compound, symmetry, case, functional, remark, mean density of states in a window of roughly ±0.2 eV centred on EF [states/eV per atom]
rhombohedral In2NTi2(10-11), R-3m, film 10.8 angstroms in thickness, DFT-PBEsol, -, 0.707
Y2Pt4InGa, P-3m1, "(10-10) surface, 3.8 Å film", DFT-r2SCAN, doubtful, 0.562